{"formula": "(111) surface of Pca2_1 ZrO2", "case": "polar axis c, with water at a chemical potential of -1.5 eV from a free molecule's energy at 0 K, lowest termination found, mean of both sides, with OH⁻ added on the polarization's positive face and H⁺ added on its negative one", "xc": "r2SCAN+rVV10", "remark": "not checked against measurements", "water coverage [H2O per nm²]": 1.1}